Ba2LuPO6 (Fm-3m); DFT-r2SCAN (remark: without LO-TO splitting); highest zone-center phonon: 755 cm⁻¹
intermetallic Zr2TiNi (P4mm); HSEsol; density of states within about 0.2 eV of the Fermi level: 0.827 states/eV per atom; mean Fermi velocity: 3.138 10⁵ m/s
intermetallic TaNi6Cd (P4/mmm); DFT-r2SCAN; phonon-limited resistivity at 300 K: 18.7 μΩ cm
SiTe2 (silicon ditelluride) (Ibam), at 6 GPa; SCAN+rVV10; density of states within about 0.2 eV of the Fermi level: 0.186 states/eV per atom
W2Mo2Te7Se (Pm); r2SCAN+rVV10; formation energy: -0.24 eV per atom
LiGaS2 (lithium thiogallate) (I-42d); rev-vdW-DF2 (remark: without LO-TO splitting); highest zone-center phonon: 394 cm⁻¹
AlPS3 (C2/m); MN15; computed band gap: 3.99 eV
Ga2Si2S3O3 (P1); DFT-PBEsol (remark: without LO-TO splitting); highest zone-center phonon: 920 cm⁻¹
intermetallic Ti2ZnGa (I4/mmm); MACE-MPA-0 (machine-learned potential); volume: 15.6 Å³ per atom
ZnIn2S2Se2 (P1), at 2 GPa; DFT-HSE06; computed band gap: 2.23 eV
Mn2NiSn (F-43m); DFT-r2SCAN (remark: not the ground state); density of states within about 0.2 eV of the Fermi level: 1.074 states/eV per atom; mean Fermi velocity: 2.093 10⁵ m/s; spin polarisation near the Fermi level: -72.30 %; largest spin moment on one atom: 4.040 μB
SmSb2O4Br (P4/mmm); DFT-HSE06; magnetic moment: 0.62 μB per atom
LuNbO4 (lutetium niobate) (F-43m); PBEsol+D3(BJ)-ATM; computed smallest direct gap: 4.703 eV
ZnHg4S2Te3 (R3m); PET-OMat-S (machine-learned potential) (remark: without LO-TO splitting); highest zone-center phonon: 279 cm⁻¹
SnPtS4 (tin platinum sulfide) (P3m1), 1:1 superlattice; rev-vdW-DF2; bulk modulus: 41 GPa
PbCu2O3 (lead copper oxide) (Cmmm); MACE-MPA-0 (machine-learned potential); formation energy: -0.80 eV per atom
zinc-blende InSb (F-43m); DFT-r2SCAN; mean lattice thermal conductivity at 300 K: 16.70 W/(m K); mean lattice thermal conductivity at 300 K with a single isotope of each element: 16.82 W/(m K); vs lab value: thermal conductivity = 18 W/(m K) (zincblende, 298 K)
In3As2Sb (P3m1); PBEsol0 (remark: doubtful: the run may have ended in a false, metastable or unconverged electronic or spin state); computed smallest direct gap: 0.420 eV
Pt4AgTi5 (Pmmm); MACE-MPA-0 (machine-learned potential); shear modulus (Hill average): 55.47 GPa; Young's modulus (Hill average): 150.5 GPa; highest zone-centre vibration of the computed cell: 254.2 cm⁻¹; Poisson's ratio (Hill average): 0.357; longitudinal speed of sound in a polycrystal: 4.599 km/s; transverse speed of sound in a polycrystal: 2.170 km/s
Hg3CdS4 (mercury cadmium sulfide) (P-43m); MS1 (remark: doubtful: the gap is so narrow that the bands may be crossed or inverted); computed smallest direct gap: 0.111 eV
intermetallic NiAuSn (I4/mmm); HSE12s; computed band gap: 0.00 eV
intermetallic CoNiCuAl3 (P3m1), +1.6% (11-20) biaxial strain, out-of-plane dimension fixed; EAM (force field); energy relative to the unstrained cell: 3.191 meV/atom; mean in-plane stress, positive in tension: 2.207 GPa
intermetallic Ta5Cr (P4/mmm); rev-vdW-DF2; density of states within about 0.2 eV of the Fermi level: 1.285 states/eV per atom
KScIn2Br6 (potassium scandium indium bromide) (R3); DFT-HSE06 (remark: doubtful); hole mass (harmonic mean over directions): 4.191 m_e